First-principles data

Compound	Space group	System	Theory	Result
Ti₃Os₂Zn	P4/mmm, tetragonal	element: Ti	a learned potential, harmonic, on a structure that the potential relaxed and DFT didn't	lowest zone-center optical phonon frequency (MLIP, imaginary shown as negative) 110 cm⁻¹; ω_max(Γ) (MLIP, no LO-TO splitting) 354 cm⁻¹; minimum phonon frequency over cell-doubling q-points with a machine-learned interatomic potential (negative values denote imaginary frequencies) 56 cm⁻¹; wavenumber of the largest imaginary mode from a machine-learned force field (written as negative, 0 if absent) 0 cm⁻¹; highest phonon frequency from a machine-learned interatomic potential 368 cm⁻¹; average vibrational frequency calculated with a machine-learned force field 205 cm⁻¹
Sr₃MgZn₃	Imm2, orthorhombic	-	a learned potential, harmonic, on a structure that the potential relaxed and DFT didn't	lowest zone-center optical phonon frequency (MLIP, imaginary shown as negative) 56 cm⁻¹; ω_max(Γ) (MLIP, no LO-TO splitting) 213 cm⁻¹; minimum phonon frequency over cell-doubling q-points with a machine-learned interatomic potential (negative values denote imaginary frequencies) 30 cm⁻¹; wavenumber of the largest imaginary mode from a machine-learned force field (written as negative, 0 if absent) 0 cm⁻¹; highest phonon frequency from a machine-learned interatomic potential 222 cm⁻¹; average vibrational frequency calculated with a machine-learned force field 101 cm⁻¹
Ti₅Si	R32, rhombohedral	element: Ti	a learned potential, harmonic, on a structure that the potential relaxed and DFT didn't	lowest zone-center optical phonon frequency (MLIP, imaginary shown as negative) 136 cm⁻¹; ω_max(Γ) (MLIP, no LO-TO splitting) 379 cm⁻¹; minimum phonon frequency over cell-doubling q-points with a machine-learned interatomic potential (negative values denote imaginary frequencies) 94 cm⁻¹; wavenumber of the largest imaginary mode from a machine-learned force field (written as negative, 0 if absent) 0 cm⁻¹; highest phonon frequency from a machine-learned interatomic potential 379 cm⁻¹; average vibrational frequency calculated with a machine-learned force field 227 cm⁻¹
Na3Sn4S8	C2/m	-	a learned potential, harmonic, on a structure that the potential relaxed and DFT didn't	lowest zone-center optical phonon frequency (MLIP, imaginary shown as negative) -42 cm⁻¹; ω_max(Γ) (MLIP, no LO-TO splitting) 290 cm⁻¹; minimum phonon frequency over cell-doubling q-points with a machine-learned interatomic potential (negative values denote imaginary frequencies) -170 cm⁻¹; wavenumber of the largest imaginary mode from a machine-learned force field (written as negative, 0 if absent) -170 cm⁻¹; highest phonon frequency from a machine-learned interatomic potential 317 cm⁻¹